DFT results

Formula	Space group	Theory	Bulk modulus B [GPa]
Sc4PdPt2	R-3m	DFT-r2SCAN	117
tetragonal Ca1 Ga2 Pt4	I4/mmm	DFT-r2SCAN	159